DFT results

We ran r²SCAN on the (103) facet of NdFe2Si2 (I4/mmm) (top layer Fe, then Si) and found that its outer atoms move out from slab middle (Fe) is -0.39 Å.
When the (001) facet of Sr2Pd (Pnma) (top layer Sr, then Pd, Sr and Sr) is calculated with r²SCAN, the outer atoms move out from slab middle (Sr) is -0.38 Å.
When the (101) facet of Al2GeTe (I-42d) (top layer a half-occupied layer of Al, then Te) is calculated with r2SCAN+rVV10, the outer atoms move out from slab middle (Al) is -0.83 Å.
We ran r²SCAN on the (001) surface of BaZn(CN2)2 (Pbca) (ending in N over C) and found that its outer atoms move out from slab middle (N) is -0.34 Å.
We ran r2SCAN+rVV10 on the (101) facet of In2SnTe (I-42d) (top layer a half-occupied layer of In, then Te) and found that its outer atoms move out from slab middle (In) is -0.78 Å.
We ran r²SCAN on the (114) facet of Sr2Mn3Sb2O2 (I4/mmm) (top layer a half-occupied layer of Mn, then SrSb) and found that its outer atoms move out from slab middle (Mn) is -0.36 Å.
When the (10-10) facet of alpha-Ti (P63/mmc) (top layer Ti, then Ti) is calculated with r²SCAN, the outer atoms move out from slab middle (Ti) is -0.09 Å.
We ran r²SCAN on the (100) facet of Mn5Ga2B2 (Cmce) (top layer Ga, then 2 Mn) and found that its outer atoms move out from slab middle (Ga) is -0.06 Å.